Computed values

Task: estimate the optB88-vdW result for Vac(Te)^0 (site 1 of 4) in Zn2SeTe (R3m, #160) (48-atom supercell, referenced to the pure elements) (remark: doubtful: it includes the strain energy of another functional's geometry).
Answer: energy of formation 2.60 eV

Task: estimate the PBEsol result for Vac(Ga)^0 (5-fold site) in YCu2Ga2 intermetallic (P4/nmm, #129) (30-atom supercell, referenced to the pure elements).
Answer: energy of formation 2.04 eV

Q: What does PBEsol+D3(BJ) give for In(i)^0 in Sr9In3O2 (strontium indium oxide) (P-3m1, #164) (28-atom supercell, referenced to the pure elements) (remark: doubtful: it includes the strain energy of another functional's geometry)?
A: The energy of formation is 1.84 eV.

Task: estimate the HSE06 result for Vac(In)^0 (site 3 of 4) in ScIn4GaN6 (scandium indium gallium nitride) (Cm, #8) (36-atom supercell, referenced to the pure elements) (remark: doubtful: the cell's symmetry or starting geometry may have kept it from a lower structure).
Answer: energy of formation 6.59 eV

Q: What does AM05 give for a neutral Zn-on-N antisite in ZnTiN2 (I-42d) (40-atom cell, from the pure elements) (remark: doubtful: it includes the strain energy of another functional's geometry)?
A: The energy of formation is 5.95 eV.

Q: What does PET-OMat-S+D3(BJ) (machine-learned potential) give for a neutral I-on-Hg antisite in KHgC2N2I (Cmcm) (28-atom cell, from the pure elements)?
A: The energy of formation is 1.41 eV.

Q: What does PBEsol give for W(Te)^0 in a sheet of WSTe (48-atom supercell, referenced to the pure elements)?
A: The energy of formation is 5.08 eV.

Task: estimate the PET-OMat-S (machine-learned potential) result for Ca(Zr)^0 in CaZrIr2 intermetallic (P4/mmm, #123) (32-atom supercell, referenced to the pure elements).
Answer: energy of formation 2.14 eV

Q: What does OFR2 give for a neutral In-on-Au antisite (11-fold site) in CoPdAu2In (P3m1) (30-atom cell, from the pure elements) (remark: doubtful: it includes the strain energy of another functional's geometry)?
A: The energy of formation is -0.09 eV.

Task: estimate the HSE06 result for Pt(In)^0 (4-fold site) in ScPtIn2 intermetallic (C2/m, #12) (32-atom supercell, referenced to the pure elements) (remark: doubtful: it includes the strain energy of another functional's geometry).
Answer: energy of formation -0.65 eV

Task: estimate the r2SCAN+D4 result for Vac(Cd)^0 (next to 4 Se) in MgCd3S2Se2 (R3m, #160) (32-atom supercell, referenced to the pure elements) (remark: doubtful: it includes the strain energy of another functional's geometry).
Answer: energy of formation 3.85 eV

Task: estimate the PBEsol result for Vac(Ni)^0 (site 3 of 5) in MnFeNi14 intermetallic (P4/mmm, #123) (32-atom supercell, referenced to the pure elements).
Answer: energy of formation 1.87 eV

Q: What does HSE06 give for Va(V)^0 (site 1 of 4) in V15Rh intermetallic (Pm-3m, #221) (in the rhodium-rich limit, using a cell of 32 atoms) (remark: doubtful: it includes the strain energy of another functional's geometry)?
A: The energy of formation is 2.43 eV.

Task: estimate the r²SCAN result for Vac(Co)^0 (next to 4 Co, 4 Ir and 4 Ru) in TaRu3IrCo3 intermetallic (P-4m2, #115) (32-atom supercell, referenced to the pure elements).
Answer: energy of formation 1.61 eV

Q: What does PET-OMat-S (machine-learned potential) give for Vac(As)^0 (site 2 of 3) in InAl3PAs3 (P3m1, #156) (32-atom supercell, referenced to the pure elements)?
A: The energy of formation is 3.70 eV.

Task: estimate the LDA result for a neutral Sb interstitial in Al8P6AsSb (Amm2) (32-atom cell, from the pure elements) (remark: doubtful: it includes the strain energy of another functional's geometry).
Answer: energy of formation 3.38 eV

Task: estimate the MACE-MPA-0 (machine-learned potential) result for Ga(Al)^0 (site 1 of 2) in GaAl3Sb4 (gallium aluminum antimonide) (Pmm2, #25) (32-atom supercell, referenced to the pure elements).
Answer: energy of formation 0.00 eV

Q: What does rev-vdW-DF2 give for Vac(Ge)^0 (site 3 of 3) in La2Pt3InGe4 (lanthanum platinum indium germanide) (P-4m2, #115) (30-atom supercell, referenced to the pure elements) (remark: doubtful: it includes the strain energy of another functional's geometry)?
A: The energy of formation is 0.86 eV.

Q: What does vdW-DF-cx give for a neutral N vacancy (next to 2 Al, 1 Ga and 1 In) in In2Ga3Al2N7 (Cm) (42-atom cell, from the pure elements) (remark: doubtful: it includes the strain energy of another functional's geometry)?
A: The energy of formation is 4.36 eV.

Task: estimate the PBEsol result for Al(Hf)^0 (12-fold site) in Hf6MoAl intermetallic (C2/m, #12) (32-atom supercell, referenced to the pure elements).
Answer: energy of formation -0.51 eV

Q: What does PET-MAD-S 1.6 (machine-learned potential) give for Vac(Ag)^0 in Sc6CoAg2 intermetallic (Amm2, #38) (27-atom supercell, referenced to the pure elements)?
A: The energy of formation is 1.41 eV.

Q: What does PET-OMat-S (machine-learned potential) give for In(i)^0 in Y6RhIn2 intermetallic (P-62m, #189) (27-atom supercell, referenced to the pure elements)?
A: The energy of formation is 0.74 eV.

Task: estimate the r²SCAN result for Te(S)^0 (site 4 of 4) in a sheet of W2MoS4Te2 (27-atom supercell, referenced to the pure elements).
Answer: energy of formation 1.01 eV

Task: estimate the LDA result for Vac(Ti)^0 in Hf2ZrTi2S10 (hafnium zirconium titanium sulfide) (P-3m1, #164) (45-atom supercell, referenced to the pure elements) (remark: doubtful: it includes the strain energy of another functional's geometry).
Answer: energy of formation 5.53 eV